Computed values

* Si(100)-(2×1), with one OH and one H on each dimer, and every OH on the same side of the row, surface Si atom (bonded to H and 2 Si, and to Ge of the adsorbate; 1.5 Å below the adsorbate-free surface's top heavy atom) beside reacted GeCl4 (split into Cl3Ge (on Si) and Cl (on Si)), coverage 0.85 per nm²: r2SCAN on r2SCAN+rVV10 geometries (remark: the surface is metastable, as it has a lower form; includes a rearrangement of the slab; other products may be lower) Bader charge of Si (ground state) 0.75 e, Bader charge of Si (with the core hole, counting its charge) -0.42 e
* uncovered (100) face of Si0.5Ge0.5, reconstructed into asymmetric dimers with primitive (2×2) periodicity, surface Si atom (bonded to Si and 2 Ge, and to C of the adsorbate; 0.5 Å below the adsorbate-free surface's top heavy atom) beside reacted Pt(MeCp)Me3 (split into C8H13Pt (on Ge and Si) and CH3 (on Si)), adsorption density 0.82 nm⁻²: r2SCAN on r2SCAN+rVV10 geometries (remark: one random arrangement of the alloy; other products may be lower) Bader charge of Si (ground state) 0.60 e, Bader charge of Si (with the core hole, counting its charge) -0.40 e
* 4H-silicon carbide, Cl_C-Mg_Si complex, 4H polytype, charge -1, on the C site with 4 Si at 1.88 to 1.90 Å and the Si site with 4 C at 1.88 to 1.89 Å, atom: Si with 3 C at 1.85 Å and 3 Si at 2.46 to 2.48 Å, 2.6 Å from the defect: r2SCAN Bader charge of Si (ground state) 1.89 e, change in the Bader charge of Si (from the perfect crystal) -0.85 e
* amorphous SiO2 bearing 2.1 trimethylsiloxy (OSiMe3) groups and 2.1 OH per nm², surface Si atom (bonded to O and 2 C, and to O of the adsorbate; 1.2 Å below the adsorbate-free surface's top heavy atom) beside reacted EtCOOH (turned into C4H9O2 (with CH3 from the slab, on Si)), adsorption density 0.69 nm⁻²: r2SCAN on r2SCAN+rVV10 geometries (remark: one small patch, and a learned potential made the glass; the surface is metastable, as it has a lower form; other products may be lower) Bader charge of Si (ground state) 3.01 e, Bader charge of Si (with the core hole, counting its charge) 2.58 e
* bare TiN(100), Si atom (in SiH3; bonded to 3 H, and to 2 Ti of the surface) of the adsorbed product of the step SiH4 → SiH3* + H*, coverage 0.86 per nm²: r2SCAN on r2SCAN+rVV10 geometries (remark: the program warned about the relaxation's electronic state; the product may have lower forms) Bader charge of Si (ground state) 1.50 e, Bader charge of Si (with the core hole, counting its charge) 0.92 e, adsorbate's gain of Bader electrons with the core hole (which overstates the charge transfer) 0.61
* amorphous Al2O3 with 7.2 F atoms/nm², Si atom (bonded to H and 3 Cl) of intact adsorbed SiHCl3, adsorption density 0.90 nm⁻²: r2SCAN on r2SCAN+rVV10 geometries (remark: one small patch, and a learned potential made the glass; the surface is metastable, as it has a lower form; at best metastable, as a reacted form is lower) Bader charge of Si (ground state) 2.81 e, Bader charge of Si (with the core hole, counting its charge) 2.16 e, adsorbate's gain of Bader electrons with the core hole (which overstates the charge transfer) 0.07
* bare β-Si3N4(0001), surface Si atom (bonded to H and 3 N; 0.3 Å below the adsorbate-free surface's top heavy atom) beside intact adsorbed SiHMe3, coverage 0.67 per nm²: r2SCAN on r2SCAN+rVV10 geometries (remark: the surface is metastable, as it has a lower form; at best metastable, as a reacted form is lower) Bader charge of Si (ground state) 2.97 e, Bader charge of Si (with the core hole, counting its charge) 2.75 e
* clean (001)-oriented monoclinic HfO2 surface, Si atom (bonded to 3 H and N, and to O and Hf of the surface) of intact adsorbed trisilylamine, adsorption density 0.95 nm⁻²: r2SCAN on r2SCAN+rVV10 geometries (remark: the surface is metastable, as it has a lower form; at best metastable, as a reacted form is lower; a bond of the surface opens) Bader charge of Si (ground state) 2.93 e, Bader charge of Si (with the core hole, counting its charge) 2.40 e, adsorbate's gain of Bader electrons with the core hole (which overstates the charge transfer) 0.36